Computed values

[DFT-HSE06] tetragonal Ca2NbO4 (space group I4/mmm, no. 139): calculated band gap = 0.00 eV
[r²SCAN+D3(BJ)] Zr3SSe3Te2 (space group P3m1): calculated band gap = 0.00 eV
[rev-vdW-DF2] cubic chlorine (space group I-43m, no. 217): calculated band gap = 1.40 eV
[DFT (LDA)] Ti4SnS10 (space group C2/m), on the lattice of Hf4SnS10: calculated band gap = 0.29 eV
[B1WC] trigonal Bi2S4Zn (space group P-3m1, no. 164): calculated band gap = 1.10 eV
[OFR2] CeAu4ZnGa (space group P42/mmc): calculated band gap = 0.00 eV
[DFT-HSE06] monoclinic O6ThTiZr (space group Cm, no. 8): calculated band gap = 5.02 eV
[GW (G0W0 from HSE06)] tetragonal GeLi2PbSe4 (space group I-42m, no. 121): calculated band gap = 2.26 eV